Simulation summary

formula & case & functional & remark & log10 of the ratio of the uptake rate on W(110) to that on SiO₂ at 150 °C \\
\hline
clean W(110) surface versus an a-SiO₂ surface with 4.1 OH groups per nm² & initial uptake of (cyclopentadienyl)trimethoxohafnium after the inhibitor acetic acid (100 Pa; a layer with a one-molecule gap in each cell wherever it stays), at 10 Pa precursor & transition-state theory on rev-vdW-DF2//r2SCAN+rVV10 (no better than guessing on published processes) & this method missed its lab check on sticking probabilities; first steps on ideal surfaces, not a film's selectivity; one patch of a glass that a learned potential made; the slab has a lower form; this approach missed its lab check on selectivity; uptake on SiO2 may be too low; uptake on W(110) may be too low & -24.7 \\